Computed values

When C6H10O3 [P32] (at 2 GPa) is calculated with r2SCAN+D3(BJ) (remark: without LO-TO splitting), the maximum zone-center phonon frequency (no LO-TO splitting) is 3392 cm^-1.